PBEsol + dilute-defect thermodynamics predicts that a Zr-on-Si antisite defect (Zr_Si) in orthorhombic zirconium monosilicide (ZrSi) in Cmcm (remark: not checked against measurements) has an effective defect formation energy E_f,eff from the local Arrhenius slope of concentration at 300 °C, stoichiometric compound of 5.15 eV, an effective formation energy at 300 °C with 0.2 at.% excess Si of 8.11 eV and an effective formation energy at 300 °C with 0.2 at.% excess Zr of 0.27 eV.

RPBE + dilute-defect thermodynamics gives a Cu-on-Al antisite defect (Cu_Al) in monoclinic CuAl in C2/m (mult. 4, site sym. m, lowest such form obtained, beta = 125°) (remark: not checked against measurements) an effective defect formation energy E_f,eff from the local Arrhenius slope of concentration at 300 °C, stoichiometric compound of 0.62 eV, an effective formation energy at 300 °C with 0.2 at.% excess Al of 1.13 eV and an effective formation energy at 300 °C with 0.2 at.% excess Cu of 0.28 eV.

PBEsol + dilute-defect thermodynamics predicts that a Si self-interstitial (Si_i) in hexagonal tantalum disilicide (TaSi2) in P6222 (most stable open-site configuration found, dumbbells excluded) (remark: not checked against measurements) has an effective defect formation energy E_f,eff from the local Arrhenius slope of concentration at 300 °C, stoichiometric compound of 4.23 eV, an effective formation energy at 300 °C with 0.2 at.% excess Si of 3.17 eV and an effective formation energy at 300 °C with 0.2 at.% excess Ta of 5.30 eV.

RPBE + dilute-defect thermodynamics predicts that a Pt-on-Si antisite defect (Pt_Si) in tetragonal diplatinum silicide (Pt2Si) in I4/mmm (remark: not checked against measurements) has an effective defect formation energy E_f,eff from the local Arrhenius slope of concentration at 300 °C, stoichiometric compound of 2.59 eV, an effective formation energy at 300 °C with 0.2 at.% excess Pt of 1.03 eV and an effective formation energy at 300 °C with 0.2 at.% excess Si of 5.25 eV.

r²SCAN + dilute-defect thermodynamics predicts that a Cu monovacancy (V_Cu) in orthorhombic Cu3Al in Pmmn (C2v site of multiplicity 2, twofold axis along c, lattice parameter a smaller than b) (remark: this method missed its lab check on diffusion in compounds) has an effective defect formation energy E_f,eff from the local Arrhenius slope of concentration at 300 °C, stoichiometric compound of 0.99 eV, an effective formation energy at 300 °C with 0.2 at.% excess Al of 0.91 eV and an effective formation energy at 300 °C with 0.2 at.% excess Cu of 1.08 eV.

RPBE + dilute-defect thermodynamics predicts that Ni on Si's site in Ni3Si in Pm-3m (remark: not checked against measurements; uses lower magnetic states in which it wasn't relaxed) has an effective defect formation energy E_f,eff from the local Arrhenius slope of concentration at 300 °C, stoichiometric compound of 1.03 eV, an effective formation energy at 300 °C with 0.2 at.% excess Ni of 0.00 eV and an effective formation energy at 300 °C with 0.2 at.% excess Si of 2.06 eV.

r²SCAN + dilute-defect thermodynamics gives a Si-on-Mo antisite defect (Si_Mo) in cubic trimolybdenum silicide (Mo3Si) in Pm-3n (remark: not checked against measurements) an effective defect formation energy E_f,eff from the local Arrhenius slope of concentration at 300 °C, stoichiometric compound of 1.92 eV, an effective formation energy at 300 °C with 0.2 at.% excess Mo of 3.85 eV and an effective formation energy at 300 °C with 0.2 at.% excess Si of 0.00 eV.

RPBE + dilute-defect thermodynamics gives Lu on Si's site paired with interstitial Si in LuSi in Cmcm (lowest such form found) (remark: not checked against measurements) an effective defect formation energy E_f,eff from the local Arrhenius slope of concentration at 300 °C, stoichiometric compound of 6.15 eV, an effective formation energy at 300 °C with 0.2 at.% excess Lu of 4.30 eV and an effective formation energy at 300 °C with 0.2 at.% excess Si of 7.39 eV.

r²SCAN + dilute-defect thermodynamics gives Si vacancy in W5Si3 in I4/mcm (site of multiplicity 4 and symmetry 422) (remark: this method missed its lab check on diffusion in compounds) an effective defect formation energy E_f,eff from the local Arrhenius slope of concentration at 300 °C, stoichiometric compound of 0.74 eV, an effective formation energy at 300 °C with 0.2 at.% excess Si of 1.58 eV and an effective formation energy at 300 °C with 0.2 at.% excess W of 0.43 eV.

PBEsol + dilute-defect thermodynamics gives a Si self-interstitial (Si_i) in cubic cobalt monosilicide (CoSi) in P213 (most stable open-site configuration found, dumbbells excluded) (remark: not checked against measurements) an effective defect formation energy E_f,eff from the local Arrhenius slope of concentration at 300 °C, stoichiometric compound of 7.00 eV, an effective formation energy at 300 °C with 0.2 at.% excess Co of 7.67 eV and an effective formation energy at 300 °C with 0.2 at.% excess Si of 5.64 eV.

RPBE + dilute-defect thermodynamics gives a Cu-on-Al antisite defect (Cu_Al) in trigonal Cu2Al3 in P-3m1 (site symmetry -3m., multiplicity 1) (remark: not checked against measurements) an effective defect formation energy E_f,eff from the local Arrhenius slope of concentration at 300 °C, stoichiometric compound of 0.14 eV, an effective formation energy at 300 °C with 0.2 at.% excess Al of 0.16 eV and an effective formation energy at 300 °C with 0.2 at.% excess Cu of 0.13 eV.

PBEsol + dilute-defect thermodynamics gives a Zr-on-Al antisite defect (Zr_Al) in cubic Zr3Al in Pm-3m (remark: not checked against measurements) an effective defect formation energy E_f,eff from the local Arrhenius slope of concentration at 300 °C, stoichiometric compound of 0.88 eV, an effective formation energy at 300 °C with 0.2 at.% excess Al of 1.76 eV and an effective formation energy at 300 °C with 0.2 at.% excess Zr of 0.00 eV.

r²SCAN + dilute-defect thermodynamics predicts that Si vacancy in Ru2Si in Pnma (remark: this method missed its lab check on diffusion in compounds) has an effective defect formation energy E_f,eff from the local Arrhenius slope of concentration at 300 °C, stoichiometric compound of 2.81 eV, an effective formation energy at 300 °C with 0.2 at.% excess Ru of 2.10 eV and an effective formation energy at 300 °C with 0.2 at.% excess Si of 3.52 eV.

r²SCAN + dilute-defect thermodynamics predicts that Pd on Si's site in PdSi in Pnma (remark: not checked against measurements) has an effective defect formation energy E_f,eff from the local Arrhenius slope of concentration at 300 °C, stoichiometric compound of 1.67 eV, an effective formation energy at 300 °C with 0.2 at.% excess Pd of 0.05 eV and an effective formation energy at 300 °C with 0.2 at.% excess Si of 3.13 eV.

RPBE + dilute-defect thermodynamics gives Al_Li–Li_i complex in cubic Al3Li in Pm-3m (lowest-energy configuration found) (remark: not checked against measurements) an effective defect formation energy E_f,eff from the local Arrhenius slope of concentration at 300 °C, stoichiometric compound of 2.19 eV, an effective formation energy at 300 °C with 0.2 at.% excess Al of 2.18 eV and an effective formation energy at 300 °C with 0.2 at.% excess Li of 2.21 eV.

r²SCAN + dilute-defect thermodynamics predicts that a Si self-interstitial (Si_i) in orthorhombic titanium disilicide (TiSi2) in Fddd (Si-Si split interstitial on the Si site, lowest-energy configuration found, axes chosen with a shortest and c longest) (remark: not checked against measurements) has an effective defect formation energy E_f,eff from the local Arrhenius slope of concentration at 300 °C, stoichiometric compound of 2.34 eV, an effective formation energy at 300 °C with 0.2 at.% excess Si of 1.27 eV and an effective formation energy at 300 °C with 0.2 at.% excess Ti of 3.12 eV.

r²SCAN + dilute-defect thermodynamics gives an Al self-interstitial (Al_i) in cubic Al2La in Fd-3m (most stable open-site configuration found, dumbbells excluded) (remark: not checked against measurements) an effective defect formation energy E_f,eff from the local Arrhenius slope of concentration at 300 °C, stoichiometric compound of 2.86 eV, an effective formation energy at 300 °C with 0.2 at.% excess Al of 2.28 eV and an effective formation energy at 300 °C with 0.2 at.% excess La of 3.56 eV.

r²SCAN + dilute-defect thermodynamics gives an Al-on-Os antisite defect (Al_Os) in tetragonal Os2Al3 in I4/mmm (remark: not checked against measurements; uses lower magnetic states in which it wasn't relaxed) an effective defect formation energy E_f,eff from the local Arrhenius slope of concentration at 300 °C, stoichiometric compound of 1.33 eV, an effective formation energy at 300 °C with 0.2 at.% excess Al of 0.00 eV and an effective formation energy at 300 °C with 0.2 at.% excess Os of 2.67 eV.

PBEsol + dilute-defect thermodynamics predicts that a Zr-on-Al antisite defect (Zr_Al) in hexagonal Zr4Al3 in P6/mmm (remark: not checked against measurements) has an effective defect formation energy E_f,eff from the local Arrhenius slope of concentration at 300 °C, stoichiometric compound of 1.42 eV, an effective formation energy at 300 °C with 0.2 at.% excess Al of 2.83 eV and an effective formation energy at 300 °C with 0.2 at.% excess Zr of 0.00 eV.

PBEsol + dilute-defect thermodynamics predicts that interstitial Ta in Ta2Si in I4/mcm (in an open site, not as a dumbbell, lowest such form found) (remark: not checked against measurements) has an effective defect formation energy E_f,eff from the local Arrhenius slope of concentration at 300 °C, stoichiometric compound of 7.77 eV, an effective formation energy at 300 °C with 0.2 at.% excess Si of 8.60 eV and an effective formation energy at 300 °C with 0.2 at.% excess Ta of 6.67 eV.

RPBE + dilute-defect thermodynamics predicts that a Ni-on-Al antisite defect (Ni_Al) in trigonal Ni2Al3 in P-3m1 (site symmetry -3m., multiplicity 1) (remark: not checked against measurements) has an effective defect formation energy E_f,eff from the local Arrhenius slope of concentration at 300 °C, stoichiometric compound of 2.59 eV, an effective formation energy at 300 °C with 0.2 at.% excess Al of 3.10 eV and an effective formation energy at 300 °C with 0.2 at.% excess Ni of 1.72 eV.

RPBE + dilute-defect thermodynamics gives a Si monovacancy (V_Si) in orthorhombic hafnium disilicide (HfSi2) in Cmcm (Wyckoff multiplicity 4, site symmetry m2m, lowest such form found) (remark: the same calculation in r2SCAN missed its lab check on diffusion in compounds) an effective defect formation energy E_f,eff from the local Arrhenius slope of concentration at 300 °C, stoichiometric compound of 0.57 eV, an effective formation energy at 300 °C with 0.2 at.% excess Hf of 0.00 eV and an effective formation energy at 300 °C with 0.2 at.% excess Si of 0.85 eV.

r²SCAN + dilute-defect thermodynamics predicts that an Y self-interstitial (Y_i) in hexagonal Al3Y in P63/mmc (Al-site Y-Al split dumbbell, nearest low-index direction ⟨1-10⟩) (remark: not checked against measurements) has an effective defect formation energy E_f,eff from the local Arrhenius slope of concentration at 300 °C, stoichiometric compound of 5.36 eV, an effective formation energy at 300 °C with 0.2 at.% excess Al of 6.58 eV and an effective formation energy at 300 °C with 0.2 at.% excess Y of 3.12 eV.

r²SCAN + dilute-defect thermodynamics gives a Pd self-interstitial (Pd_i) in trigonal Pd2Al3 in P-3m1 (most stable open-site configuration found, dumbbells excluded) (remark: not checked against measurements) an effective defect formation energy E_f,eff from the local Arrhenius slope of concentration at 300 °C, stoichiometric compound of 0.60 eV, an effective formation energy at 300 °C with 0.2 at.% excess Al of 0.95 eV and an effective formation energy at 300 °C with 0.2 at.% excess Pd of 0.00 eV.

RPBE + dilute-defect thermodynamics predicts that a Ca self-interstitial (Ca_i) in tetragonal Al4Ca in I4/mmm (calcium split-interstitial pair centered on an calcium lattice site, approx. ⟨001⟩-oriented) (remark: not checked against measurements) has an effective defect formation energy E_f,eff from the local Arrhenius slope of concentration at 300 °C, stoichiometric compound of 3.69 eV, an effective formation energy at 300 °C with 0.2 at.% excess Al of 4.19 eV and an effective formation energy at 300 °C with 0.2 at.% excess Ca of 1.50 eV.

r²SCAN + dilute-defect thermodynamics predicts that Al on Rh's site in RhAl in Pm-3m (remark: not checked against measurements) has an effective defect formation energy E_f,eff from the local Arrhenius slope of concentration at 300 °C, stoichiometric compound of 3.04 eV, an effective formation energy at 300 °C with 0.2 at.% excess Al of 1.36 eV and an effective formation energy at 300 °C with 0.2 at.% excess Rh of 4.73 eV.

PBEsol + dilute-defect thermodynamics predicts that a Co-on-Si antisite defect (Co_Si) in cubic cobalt disilicide (CoSi2) in Fm-3m (remark: not checked against measurements) has an effective defect formation energy E_f,eff from the local Arrhenius slope of concentration at 300 °C, stoichiometric compound of 2.69 eV, an effective formation energy at 300 °C with 0.2 at.% excess Co of 1.81 eV and an effective formation energy at 300 °C with 0.2 at.% excess Si of 3.21 eV.

RPBE + dilute-defect thermodynamics gives a Si monovacancy (V_Si) in tetragonal dizirconium silicide (Zr2Si) in I4/mcm (remark: the same calculation in r2SCAN missed its lab check on diffusion in compounds) an effective defect formation energy E_f,eff from the local Arrhenius slope of concentration at 300 °C, stoichiometric compound of 2.30 eV, an effective formation energy at 300 °C with 0.2 at.% excess Si of 3.84 eV and an effective formation energy at 300 °C with 0.2 at.% excess Zr of 0.18 eV.

r²SCAN + dilute-defect thermodynamics gives an Al monovacancy (V_Al) in cubic zirconium trialuminide (Al3Zr) in Pm-3m (remark: this method missed its lab check on diffusion in compounds) an effective defect formation energy E_f,eff from the local Arrhenius slope of concentration at 300 °C, stoichiometric compound of 0.66 eV, an effective formation energy at 300 °C with 0.2 at.% excess Al of 0.89 eV and an effective formation energy at 300 °C with 0.2 at.% excess Zr of 0.40 eV.

RPBE + dilute-defect thermodynamics gives a Si-on-Mo antisite defect (Si_Mo) in tetragonal pentamolybdenum trisilicide (Mo5Si3) in I4/mcm (16-fold site with m.. symmetry) (remark: not checked against measurements) an effective defect formation energy E_f,eff from the local Arrhenius slope of concentration at 300 °C, stoichiometric compound of 2.25 eV, an effective formation energy at 300 °C with 0.2 at.% excess Mo of 3.26 eV and an effective formation energy at 300 °C with 0.2 at.% excess Si of 0.67 eV.

PBEsol + dilute-defect thermodynamics gives a Hf self-interstitial (Hf_i) in tetragonal Al3Hf in I4/mmm (D022-type, most favourable hollow-site position identified, excluding dumbbell configurations) (remark: not checked against measurements) an effective defect formation energy E_f,eff from the local Arrhenius slope of concentration at 300 °C, stoichiometric compound of 3.86 eV, an effective formation energy at 300 °C with 0.2 at.% excess Al of 5.30 eV and an effective formation energy at 300 °C with 0.2 at.% excess Hf of 3.06 eV.

RPBE + dilute-defect thermodynamics predicts that an Al-on-Ni antisite defect (Al_Ni) in orthorhombic Al3Ni in Pnma (remark: not checked against measurements) has an effective defect formation energy E_f,eff from the local Arrhenius slope of concentration at 300 °C, stoichiometric compound of 1.47 eV, an effective formation energy at 300 °C with 0.2 at.% excess Al of 0.17 eV and an effective formation energy at 300 °C with 0.2 at.% excess Ni of 2.44 eV.